DFT results

With PET-OMat-S (machine-learned potential), we obtain for SrCdAg5 (I-4m2) an elastic stiffness c44 of 12.79 GPa, a Voigt-Reuss-Hill Poisson ratio ν_VRH of 0.363, an aggregate compressional wave velocity VP of 3.197 km s⁻¹, an aggregate shear-wave velocity VS of 1.483 km s⁻¹ and a ΘD (elastic) of 178.6 K. Calculations on InGaAlN3 (P3m1) with PET-OMat-S (machine-learned potential) yield an elastic stiffness c44 of 72.23 GPa, a Voigt-Reuss-Hill Poisson ratio ν_VRH of 0.263, an estimated Vickers hardness (empirical correlation) of 12.98 GPa, an aggregate compressional wave velocity VP of 6.971 km s⁻¹, an aggregate shear-wave velocity VS of 3.954 km s⁻¹ and a ΘD (elastic) of 560.1 K. Calculations on InGa4P3As2 (I-4m2) with PET-MAD-S 1.6 (machine-learned potential) yield an elastic stiffness c44 of 53.65 GPa, a Voigt-Reuss-Hill Poisson ratio ν_VRH of 0.248, an estimated Vickers hardness (empirical correlation) of 6.374 GPa, an aggregate compressional wave velocity VP of 5.151 km s⁻¹, an aggregate shear-wave velocity VS of 2.980 km s⁻¹ and a ΘD (elastic) of 350.2 K. Calculations on Y3ZnGa3Ge2 (P-62m) with MACE-MPA-0 (machine-learned potential) yield an elastic stiffness c44 of 40.55 GPa, a Voigt-Reuss-Hill Poisson ratio ν_VRH of 0.330, an aggregate compressional wave velocity VP of 4.180 km s⁻¹, an aggregate shear-wave velocity VS of 2.107 km s⁻¹ and a ΘD (elastic) of 256.1 K. Calculations on KAgPbF6 (P312) with SevenNet-0 (machine-learned potential) yield an elastic stiffness c44 of 10.14 GPa, a Voigt-Reuss-Hill Poisson ratio ν_VRH of 0.361, an aggregate compressional wave velocity VP of 2.836 km s⁻¹, an aggregate shear-wave velocity VS of 1.321 km s⁻¹ and a ΘD (elastic) of 164.5 K. Calculations on Heusler TiPd2In with DFT (LDA) yield an elastic stiffness c44 of 74.97 GPa and a Voigt-Reuss-Hill Poisson ratio ν_VRH of 0.419. Calculations on Be2Cd2HgTe5 (R3m) with PET-OMat-S+D3(BJ) (machine-learned potential) yield an elastic stiffness c44 of 12.52 GPa, a Voigt-Reuss-Hill Poisson ratio ν_VRH of 0.344, an aggregate compressional wave velocity VP of 3.275 km s⁻¹, an aggregate shear-wave velocity VS of 1.599 km s⁻¹ and a ΘD (elastic) of 173.4 K. With DFT-HSE06, we obtain for Mn2FePb (P4/mmm) (remark: doubtful) an elastic stiffness c44 of 27.29 GPa, a Voigt-Reuss-Hill Poisson ratio ν_VRH of 0.277, an aggregate compressional wave velocity VP of 3.750 km s⁻¹, an aggregate shear-wave velocity VS of 2.083 km s⁻¹ and a ΘD (elastic) of 261.9 K. Calculations on Pd2Au2Zn (I4/mmm) with PET-OMAD-S (machine-learned potential) yield an elastic stiffness c44 of 68.22 GPa, a Voigt-Reuss-Hill Poisson ratio ν_VRH of 0.379, an aggregate compressional wave velocity VP of 3.910 km s⁻¹, an aggregate shear-wave velocity VS of 1.728 km s⁻¹ and a ΘD (elastic) of 234.7 K. With MACE-MPA-0 (machine-learned potential), we obtain for Ru2Ni (I4/mmm) an elastic stiffness c44 of 147.3 GPa, a Voigt-Reuss-Hill Poisson ratio ν_VRH of 0.278, an aggregate compressional wave velocity VP of 6.218 km s⁻¹, an aggregate shear-wave velocity VS of 3.449 km s⁻¹ and a ΘD (elastic) of 484.9 K. Calculations on LaPdZn2 (R3m) with SevenNet-l3i5 (machine-learned potential) yield an elastic stiffness c44 of 11.97 GPa, a Voigt-Reuss-Hill Poisson ratio ν_VRH of 0.397, an aggregate compressional wave velocity VP of 3.491 km s⁻¹, an aggregate shear-wave velocity VS of 1.441 km s⁻¹ and a ΘD (elastic) of 175.5 K. With PET-MAD-S 1.6 (machine-learned potential), we obtain for Ca2Au3 (P-3m1) an elastic stiffness c44 of 5.56 GPa, a Voigt-Reuss-Hill Poisson ratio ν_VRH of 0.420, an aggregate compressional wave velocity VP of 2.577 km s⁻¹, an aggregate shear-wave velocity VS of 0.957 km s⁻¹ and a ΘD (elastic) of 110.0 K. With PBE0, we obtain for Fr2PI5 (I4mm) an elastic stiffness c44 of 4.99 GPa, a highest Γ-point phonon frequency of the simulation cell of 338.0 cm⁻¹, a Voigt-Reuss-Hill Poisson ratio ν_VRH of 0.265, an aggregate compressional wave velocity VP of 1.631 km s⁻¹, an aggregate shear-wave velocity VS of 0.923 km s⁻¹ and a ΘD (elastic) of 82.37 K. With PET-OMAD-S (machine-learned potential), we obtain for SrCaSbI (R3m) an elastic stiffness c44 of 13.84 GPa, a Voigt-Reuss-Hill Poisson ratio ν_VRH of 0.253, an aggregate compressional wave velocity VP of 3.152 km s⁻¹, an aggregate shear-wave velocity VS of 1.813 km s⁻¹ and a ΘD (elastic) of 182.0 K. Calculations on SrPtP (P63/mmc) with PET-OMAD-S (machine-learned potential) yield an elastic stiffness c44 of 35.49 GPa, a Voigt-Reuss-Hill Poisson ratio ν_VRH of 0.288, an aggregate compressional wave velocity VP of 4.223 km s⁻¹, an aggregate shear-wave velocity VS of 2.305 km s⁻¹ and a ΘD (elastic) of 275.5 K. Calculations on NaCaLaBr6 (P3) with MACE-MPA-0 (machine-learned potential) yield an elastic stiffness c44 of 17.76 GPa, a Voigt-Reuss-Hill Poisson ratio ν_VRH of 0.330, an aggregate compressional wave velocity VP of 3.281 km s⁻¹, an aggregate shear-wave velocity VS of 1.654 km s⁻¹ and a ΘD (elastic) of 180.1 K.